{"compound": "NaPF6 (sodium hexafluorophosphate)", "space_group": "Fm-3m", "method": "GW (G₀W₀@PBE)", "calculated bandgap [eV]": 12.34}